{"formula": "H2S adsorbed on fluorinated bixbyite In2O3(111), with 3.4 bridging F per nm²", "case": "coverage 0.56 per nm², intact", "xc": "r²SCAN+rVV10", "remark": "at best metastable, as a reacted form is lower in r2SCAN+rVV10", "shortest bond from adsorbate S to surface In [Å]": 2.73, "shortest donor-H-to-acceptor distance in S-H···F hydrogen bonds from the adsorbate [Å]": 1.68, "largest change in S-H bond length on adsorption [Å]": 0.039}